{"compound": "tetragonal TlHBr2", "space_group": "I4/mcm", "system": "shear strain of +4.5% between the [110] and [001] directions", "method": "LDA", "mean electron effective mass [m_e]": 0.31}
{"compound": "monoclinic InGeS3", "space_group": "C2/m", "method": "SOGGA", "mean electron effective mass [m_e]": 0.30}
{"compound": "cubic Nb4NaK3O12", "space_group": "Im-3m", "method": "GLLB-SC", "remark": "doubtful", "mean electron effective mass [m_e]": 0.53}
{"compound": "triclinic H3Te2", "space_group": "P1", "method": "TASK", "mean electron effective mass [m_e]": 0.55}
{"compound": "trigonal BiCdKBr6", "space_group": "P312", "method": "WC", "mean electron effective mass [m_e]": 0.78}
{"compound": "monoclinic InAl5NP3As2", "space_group": "Pm", "method": "r2SCAN", "mean electron effective mass [m_e]": 0.21}
{"compound": "tetragonal CdBa2Se2F2", "space_group": "P-4m2", "method": "PBEsol", "mean electron effective mass [m_e]": 0.29}
{"compound": "triclinic C18H10Cl2O2S2", "space_group": "P-1", "system": "uniaxial ε_[100] = -3.6%, ε_⊥ = 0", "method": "rVV10", "remark": "doubtful", "mean electron effective mass [m_e]": 6.01}
{"compound": "rhombohedral AlInSc3N5", "space_group": "R3m", "system": "2 GPa", "method": "r2SCAN", "mean electron effective mass [m_e]": 0.49}
{"compound": "rhombohedral TiAg2Br6", "space_group": "R-3", "method": "r²SCAN+rVV10", "remark": "doubtful", "mean electron effective mass [m_e]": 1.58}
{"compound": "beta-Ga2Se3", "space_group": "Cc", "system": "+3.6% shear strain between [100] and [010]", "method": "PBEsol", "mean electron effective mass [m_e]": 0.13}
{"compound": "CB4Cl6O", "space_group": "R3m", "method": "rVV10", "remark": "doubtful", "mean electron effective mass [m_e]": 2.14}
{"compound": "rhombohedral InKI3", "space_group": "R-3", "method": "r2SCAN", "mean electron effective mass [m_e]": 0.39}
{"compound": "YSc3O6", "space_group": "R-3", "method": "vdW-DF", "mean electron effective mass [m_e]": 1.45}
{"compound": "monoclinic C8H7NO2", "space_group": "P21", "method": "r²SCAN+D3(BJ)", "remark": "doubtful", "mean electron effective mass [m_e]": 4.09}
{"compound": "monoclinic MoLaN3", "space_group": "P21/m", "system": "biaxial ε_∥ = -2%, (001) plane", "method": "GAM", "mean electron effective mass [m_e]": 1.07}
{"compound": "monoclinic BiSc2SbTe6", "space_group": "Cm", "method": "LDA", "remark": "doubtful", "mean electron effective mass [m_e]": 1.31}
{"compound": "InSbS2", "space_group": "R3m", "system": "+1.5% biaxial strain in the (0001) plane, other dimensions held", "method": "HSE06", "mean electron effective mass [m_e]": 0.82}
{"compound": "PbZn3SSe3", "space_group": "Pmm2", "system": "+1.5% uniaxial strain along [010], other dimensions held", "method": "GLLB-SC", "mean electron effective mass [m_e]": 0.31}
{"compound": "orthorhombic CTe2", "space_group": "Pbcn", "system": "1.5 GPa", "method": "r²SCAN+D3(BJ)", "mean electron effective mass [m_e]": 0.48}
{"compound": "monoclinic SrRaO4", "space_group": "C2/m", "system": "12 GPa", "method": "r2SCAN", "mean electron effective mass [m_e]": 0.54}
{"compound": "monoclinic BeP2", "space_group": "P21/c", "method": "GLLB-SC", "remark": "doubtful", "mean electron effective mass [m_e]": 0.47}
{"compound": "rhombohedral BaB2PbO6", "space_group": "R-3", "method": "r2SCAN", "mean electron effective mass [m_e]": 0.86}
{"compound": "trigonal Bi2SiN2O2", "space_group": "P-3m1", "system": "fixed Bi2CN2O2 cell", "method": "HSE06", "mean electron effective mass [m_e]": 0.64}
{"compound": "rhombohedral AlGaInScSe6", "space_group": "R3", "method": "MS1", "mean electron effective mass [m_e]": 0.58}
{"compound": "monoclinic Hg3ZnMg2O6", "space_group": "C2/m", "method": "r2SCAN", "mean electron effective mass [m_e]": 0.45}
{"compound": "triclinic Ga2Zn3CdAg2S8", "space_group": "P1", "system": "4 GPa", "method": "PBEsol", "mean electron effective mass [m_e]": 0.16}
{"compound": "triclinic C6H6AlIO2", "space_group": "P-1", "system": "2 GPa", "method": "r²SCAN+D3(BJ)", "remark": "doubtful", "mean electron effective mass [m_e]": 2.88}
{"compound": "orthorhombic ordered ZnS0.25Se0.75", "space_group": "Amm2", "method": "SG4", "mean electron effective mass [m_e]": 0.11}
{"compound": "Rb2SnClBr5", "space_group": "I4mm", "method": "r2SCAN", "mean electron effective mass [m_e]": 0.39}
{"compound": "triclinic C8H6N2O2Se4", "space_group": "P-1", "system": "ε_biax = +1.6% in the (100) plane, all other strains zero", "method": "rVV10", "remark": "doubtful", "mean electron effective mass [m_e]": 0.76}
{"compound": "VInO4-V", "system": "biaxial ε_∥ = +1%, (100) plane", "method": "optB88-vdW", "mean electron effective mass [m_e]": 2.30}